First-principles data

Au₂Ni₃Ca₃ [R-3m, #166], (10-14) surface plane, treated as non-magnetic
functional: r2SCAN
γ_surf: 1.03 J/m²

Al₈InNa₆Rb₁₇F₄₈ [Immm, #71]
functional: r2SCAN
incompressibility: 47 GPa

Cu₄Mg₃LiSb₄ [P-43m, #215]
functional: r2SCAN
density ρ: 5.89 g/cm^3
energy above the lowest-energy combination of other phases: -25 meV/atom
cohesive energy Ec: 3.07 eV atom⁻¹
N(EF): 0.15 per eV per atom

monoclinic HfO₂ [P2₁/c, #14], treated as non-magnetic
functional: r2SCAN
density ρ: 10.10 g/cm^3
cohesive energy Ec: 7.82 eV atom⁻¹
experimental value: HfO2 (monoclinic, P21/c): cohesive energy = 7.6959 eV per atom (0 K); HfO2 (monoclinic, baddeleyite type, P21/c): density = 10.108 g/cm³ (298 K, X-ray density)

BaSb₂O₄ [C2/m, #12]
functional: r2SCAN
mean atomic volume: 21.7 A^3/atom

Ta₃Cd₄SbO₁₄ [R-3m, #166], (11-20) surface plane
functional: r2SCAN
γ_surf: 2.15 J/m²

Rh₂BiTe₃ [Pm, #6]
functional: r2SCAN
density ρ: 9.07 g/cm^3
energy above the lowest-energy combination of other phases: 11 meV/atom
cohesive energy Ec: 3.76 eV atom⁻¹
N(EF): 0.47 per eV per atom

LaAs3O9 [C2221]
functional: HSE06
calculated min. direct gap: 5.23 eV
calculated Eg (with SOC): 5.23 eV

Tl₂Cu₂Nb₃ [I4/mmm, #139]
functional: r2SCAN
density ρ: 10.27 g/cm^3
cohesive energy Ec: 4.33 eV atom⁻¹
N(EF): 0.601 per eV per atom

Sr4MgSiTe2Se [P4/nmm]
functional: r2SCAN+rVV10
incompressibility: 39 GPa

W₃Ta₃BaN₉ [P31m, #157]
functional: r2SCAN
mean atomic volume: 13.5 A^3/atom

AlCuLa₄As₂F₂ [P6₃/mmc, #194]
functional: r2SCAN
magnetic moment per atom: 0.00 Bohr magnetons per atom